r²SCANh predicts that rhombohedral Mg2HgP2 [R-3m] has a calculated lowest direct bandgap of 2.39 eV, a crystallographic density Dx of 4.00 g/cm^3 and a decomposition energy ΔEd (compound minus competing phases) of 101 meV per atom.

HSE06 predicts that monoclinic AgTeO3 [P2_1/m] has a volume of 14 Å³/atom.

r2SCAN predicts that monoclinic Gd2O2(SO4) [C2/c] has a largest local moment of 6.86 Bohr magnetons, a saturation magnetic polarisation Js of 0.00 T and a ferromagnetic stabilization energy relative to the lowest competing magnetic order of -4 meV per magnetic atom.

r²SCAN+rVV10 predicts that rhombohedral Fe5Nb2O12 [R3] has a decomposition energy ΔEd (compound minus competing phases) of 43 meV per atom.

r2SCAN predicts that orthorhombic TiGa4 [Cmcm] has a crystallographic density Dx of 6.88 g/cm^3, a decomposition energy ΔEd (compound minus competing phases) of 96 meV per atom, an atomization energy per atom of 3.43 eV atom⁻¹ and a density of states at the Fermi level of 0.50 per eV per atom.

r2SCAN gives KZnCrO3 [R3m] a crystallographic density Dx of 4.74 g/cm^3, a decomposition energy ΔEd (compound minus competing phases) of 19 meV per atom and an atomization energy per atom of 4.35 eV atom⁻¹.

r2SCAN gives MgReH9 [R3] a crystallographic density Dx of 3.52 g/cm^3, a decomposition energy ΔEd (compound minus competing phases) of -29 meV per atom and an atomization energy per atom of 2.89 eV atom⁻¹.

r2SCAN predicts that monoclinic Cs5Fe2P4 [C2] has a crystallographic density Dx of 3.75 g/cm^3, a decomposition energy ΔEd (compound minus competing phases) of 61 meV per atom, an atomization energy per atom of 2.78 eV atom⁻¹ and a density of states at the Fermi level of 0.30 per eV per atom.

r²SCAN+U gives NaMnCl4 [P21/c] a crystallographic density Dx of 2.55 g/cm^3.

r2SCAN predicts that cubic TaVTc2 [Fm-3m] has a crystallographic density Dx of 11.98 g/cm^3, a decomposition energy ΔEd (compound minus competing phases) of 49 meV per atom, an atomization energy per atom of 6.75 eV atom⁻¹ and a density of states at the Fermi level of 0.31 per eV per atom.

r2SCAN gives SrAg2(CN)4 [I4/mmm] a volume of 18 Å³/atom.

r2SCAN predicts that rhombohedral CaMgO2 [R-3m] has a crystallographic density Dx of 3.48 g/cm^3 and an atomization energy per atom of 5.37 eV atom⁻¹.

r²SCAN+U gives monoclinic CsFeCrF7 [P2_1] (remark: the magnetic order is undecided) a net magnetic moment μ of 0.2 μ_B/atom.

the free ion's multiplets predicts that tetragonal SmAg2Sn2 [I4/mmm] has a theoretical free-ion effective moment per f ion at 300 K of 1.6 Bohr magnetons.

PBE gives orthorhombic ZnBeO2 [Pna2_1] a formation energy from the elements of -2.0 eV atom⁻¹.

r²SCAN+rVV10 predicts that hexagonal TaSCl [P6_3mc] has a crystallographic density Dx of 7.17 g/cm^3 and an atomization energy per atom of 5.62 eV atom⁻¹.

r²SCANh gives beta-NbON a formation energy from the elements of -2.0 eV atom⁻¹.

r2SCAN predicts that Nb2Rh6B [P4/mmm] has a crystallographic density Dx of 10.88 g/cm^3, a decomposition energy ΔEd (compound minus competing phases) of 46 meV per atom, an atomization energy per atom of 6.27 eV atom⁻¹ and a density of states at the Fermi level of 0.53 per eV per atom.

an optimally tuned hybrid with spin-orbit coupling gives monoclinic LaCuS2 [P2_1/c] a calculated band gap Eg of 2.4 eV.

HSE06 gives rhombohedral Ba2NF [R-3m] a net magnetic moment μ of 0.0 μ_B/atom.

r2SCAN gives tetragonal TiVCo4Ge2 [P4/mmm] a largest local moment of 1.23 Bohr magnetons, a saturation magnetic polarisation Js of 0.61 T, an absolute spin polarisation at the Fermi level of 100 % and a ferromagnetic stabilization energy relative to the lowest competing magnetic order of 47 meV per magnetic atom.

r²SCAN+U gives Ba2TiMoO6 [I4/mmm] a volume of 13 Å³/atom.

r2SCAN gives tetragonal BaMg2Ge2 [I4/mmm] a net magnetic moment μ of 0.0 μ_B/atom.

r²SCAN+rVV10 gives Al2CrSe2S2 [C2/m] a volume of 23 Å³/atom.